{"formula": "a free-standing (001) film of 6 cation layers cut from monoclinic (P21/c) Hf0.5Zr0.5O2", "case": "Hf and Zr in alternate planes, 2×1 cell, bare, doped with 2 Gd for Hf and 1 O vacancy per 53 Å² cell, dopants in the outermost cation layer at the face with the lower vacuum level before doping", "xc": "r2SCAN+rVV10", "remark": "this method missed its lab check", "E_seg relative to the slab center (negative favors segregation) [eV per Gd]": -0.761}